Simulation summary

Q: What does LAK on r2SCAN geometries give for the metal atom (of those within 4 Å) whose 1s level changes most at an O vacancy (charge +2) in amorphous In-Ga oxide (In:Ga = 1:1) (remark: such values missed their lab check; a learned potential made the glass; some sites include a lasting rearrangement of the glass)?
A: The arithmetic mean of the unsigned ⁷¹Ga quadrupole couplings C_Q (eQV_zz/h) at 11 such gallium sites is 21.6 MHz, the min abs(C_Q) of ⁷¹Ga for 11 sites with Ga as that atom is 7.9 MHz, the greatest absolute value of e²qQ/h (C_Q) for ⁷¹Ga among 11 such sites occupied by gallium is 36.0 MHz, the 1σ width of the distribution of ⁷¹Ga quadrupolar coupling magnitudes C_Q over 11 sites where that atom is gallium is 9.5 MHz, the average magnitude of ⁷¹Ga C_Q in GaO_4 environments (5 sites) is 26.3 MHz and the average magnitude of ⁷¹Ga C_Q in GaO_5 environments (6 sites) is 17.7 MHz.